Calculated properties

Crystal  Symmetry  System  Functional  Remark  Principal ⁷⁵As hyperfine value (smallest in size) [MHz]  Principal ⁷⁵As hyperfine value (middle in size) [MHz]  Principal ⁷⁵As hyperfine value (largest in size) [MHz]
zinc-blende GaAs  #216  Si atom occupying a Ga lattice site complexed with an As vacancy (Si_Ga–V_As), charge +1, spin 1/2, about Cs symmetry, nucleus: As with 4 Ga at 2.45 to 2.46 Å, 6.18 Å from the atom with the most spin, mean of 2 alike  HSE06  this charge is never the stable one; the isotropic part lacks core polarization; in a test radical the isotropic part was over 25% off the all-electron value  21.2  22.0  38.4